Sr<sub>4</sub>ZnMg [No. 123] | DFT-r2SCAN (remark: without LO-TO splitting) | top optical phonon: 170 cm-1
Ga<sub>2</sub>Al<sub>2</sub>As<sub>3</sub>Sb [No. 42] | DFT-r2SCAN (remark: without LO-TO splitting) | top optical phonon: 362 cm-1
NiZnGa [No. 131] | SevenNet-0 (machine-learned potential) (remark: without LO-TO splitting) | top optical phonon: 275 cm-1
La<sub>2</sub>Ni<sub>2</sub>GeP [No. 187] | MACE-MPA-0 (machine-learned potential) (remark: without LO-TO splitting) | top optical phonon: 254 cm-1
W<sub>2</sub>SiGe [No. 10] | DFT-HSE06 (remark: without LO-TO splitting) | top optical phonon: 379 cm-1
MoIrGe [No. 216] | HISS+SOC (remark: without LO-TO splitting) | top optical phonon: 241 cm-1
PtAuAg2 [R3m] | DFT-PBEsol (remark: without LO-TO splitting) | top optical phonon: 181 cm-1
cubic antiperovskite Sr3SiO [Pm-3m] | DFT-PBEsol (remark: without LO-TO splitting) | top optical phonon: 284 cm-1
Mg<sub>2</sub>ZrZn<sub>6</sub> [No. 191] | SevenNet-l3i5 (machine-learned potential) (remark: without LO-TO splitting) | top optical phonon: 199 cm-1
Hf<sub>2</sub>C [No. 166] | DFT-r2SCAN (remark: without LO-TO splitting) | top optical phonon: 599 cm-1
Sc<sub>3</sub>Zr [No. 123] | DFT-r2SCAN (remark: without LO-TO splitting) | top optical phonon: 191 cm-1
Cu<sub>3</sub>P [No. 182] | MACE-MPA-0 (machine-learned potential) (remark: without LO-TO splitting) | top optical phonon: 330 cm-1